Simulation summary

At the r²SCAN+rVV10 level, the (112̄0) surface of ilmenite sodium bismuthate (5.6 Å slab) shows a γ_surf of 0.94 J m-2.

According to LDA (VWN), a nanosheet of O1-nickel dioxide (3 layers thick) has a calculated bandgap of 0.80 eV.

At the PBEsol level, the (1 1 0) surface of c-boron phosphide (16.0 Å slab) shows a γ_surf of 2.21 J m-2.

According to PBE, the (110) surface of LiPd2Sb in Fm-3m (9.0 Å film) has an average nearest-neighbor distance of 2.675 angstrom, a distance between the top and bottom atomic planes of the slab of 7.050 angstrom and a minimum nearest-neighbour distance of 2.604 angstrom.